DFT (r2SCAN) predicts that a B-on-C substitution (BC) (next to 5 Hf and 1 Ti) in Hf2TiC3 (space group I4/mmm) (sublattice concentration 1/15) has a lattice parameter along the a axis of 3.232 Å, a unit-cell edge length c of 13.63 Å, an average nearest-neighbor distance at the 6-coordinate dopant site of 2.324 Å and a volumetric strain based on volume per atom of 0.705 %.
DFT (LDA) predicts that Sb substituting for Si (site 3 of 4) in SiO2 (space group P1) (1 in 8) has a total magnetic moment per cell of 1 μ_B and a largest local spin magnetic moment μ_spin of 0.201 μ_B.
DFT (r2SCAN) predicts that a neutral vacant S site (VS) in stannite Cu2HgGeS4 (in-plane strain: +1.5% biaxial, plane: (001), cell size: 32 atoms, μi = μi(pure element)) (remark: doubtful: it includes the strain energy of another functional's geometry) has a formation enthalpy of 1.63 eV.
DFT (PBEsol) predicts that a neutral vacant Se site (VSe) (6-fold site) in LiAsSe2 (space group C2/m) (32 atoms/cell) has a mean outward relaxation of the nearest neighbours around the defect of -0.046 Å and a max. displacement of host atoms of 0.418 Å.
DFT (PBEsol) predicts that ZrSnGeSiO8 (space group Pm) has a calculated widest DOS gap near the Fermi level EF of 1.828 eV and a calculated E_gap (HOMO-LUMO) of 1.828 eV.
DFT (r2SCAN) gives the (001) surface plane of TiNiSi2 (space group Pmmn) (14.5 Å slab) (remark: doubtful: it includes the strain energy of another functional's geometry) a surface energy γ of 1.24 J/m^2.
DFT (PBE) predicts that WAlBi (space group I4mm) has a lattice parameter along the a axis of 3.522 Å, a unit-cell edge length c of 9.164 Å, a theoretical density of 12.27 g/cc, a nearest-neighbor distance averaged over all atoms of 2.804 Å and a shortest interatomic distance of 2.781 Å.
DFT (LDA) predicts that FeCoC2O6 (space group R-3) has a lattice parameter along the a axis of 4.599 Å and a unit-cell edge length c of 14.34 Å.
DFT (PBEsol) gives the (110) surface plane of Fe3NiB2 (space group Fmm2) (7.2 Å slab) a work function of 4.54 eV.
DFT (PBEsol) gives neutral Ti on the Ni site (TiNi) in MgNiTi2O6 (space group R3) (40-atom supercell, referenced to the pure elements) a formation enthalpy of -4.69 eV.
rev-vdW-DF2 predicts that a Sb-on-Nb substitution (SbNb) in NbWTe4 (space group P-6m2) (sublattice concentration 1/4) has an average DOS within approximately ±0.4 eV of the Fermi level of 0.325 states/eV per atom.
TPSS predicts that the (11-20) surface plane of In3GaAlAs5 (space group R3m) (8.4 Å slab) has a VBM depth below vacuum of 5.03 eV.
DFT (LDA) gives Pb substituting for Ga (site 1 of 3) in GaBN2 (space group P3m1) (1 in 12) a total magnetic moment per cell of 1 μ_B and a largest local spin magnetic moment μ_spin of 0.381 μ_B.
optB88-vdW gives B2 SrCd an average DOS within approximately ±0.4 eV of the Fermi level of 0.729 states/eV per atom.
PBE+D3(BJ) gives Co substituting for Ga in InGaSe2 (space group R3m) (1 in 7) a calculated E_gap (HOMO-LUMO) of 0.000 eV.
HSE06@PBE predicts that a 2D sheet of β-H2CdO2 (layer number N = 1) has an E_vac − E_CBM of 1.90 eV.